DFT results

When the band of the O-H stretch of weakly hydrogen-bonded OH bonded to Si (the lower in wavenumber of 2 such; one mode per cell) at the reacting site after the step O-H* + MoCl5 → O-MoCl4* + HCl on SiO$_{2}$(101) (α-cristobalite, 4.9 single silanols/nm²) (slab model with a cell area of 1.6 nm²) is calculated with PBEsol (remark: such values missed their lab check in r2SCAN+rVV10; the product may have lower forms), the harmonic frequency ω is 3480 1/cm. We ran r²SCAN on interstitial Cu adjacent to Lu substituting for Hf in monoclinic HfO$_{2}$ (charge -2, atom: O with 1 Cu at 2.07 Å, 2 Hf at 2.08 to 2.10 Å, 1 Lu at 2.20 Å and 1 O at 2.52 Å, 2.1 Å from the defect) and found that its ground-state Bader charge of O is -1.29 e and its shift in the QTAIM atomic charge of O from its value in the defect-free crystal is 0.01 e.